Simulation summary

SbPbS2 (P63/mmc) by DFT-LDA => density 6.385 g/cm^3, average distance from each atom to its closest neighbor 2.721 Å, cell parameter a 3.628 Å, lattice constant c 17.94 Å, average Sb-site bond length (6 nearest neighbors) 2.702 Å
tetragonal Er1 Nb1 O4 (No. 119) by PET-OMat-S (machine-learned potential) => volume 15 Å3/atom
monoclinic Hg1 Se1 Te1 Zn1 (No. 3), +1.5% biaxial strain parallel to (001) by DFT (PBEsol) => longest Zn bond length in the first coordination shell 2.809 Å, out-of-plane strain normal to (001) -1.546 %
trigonal Cd3 Mg1 S2 Se2 (No. 156) by DFT (PBE) => formation energy per atom -0.8 eV atom⁻¹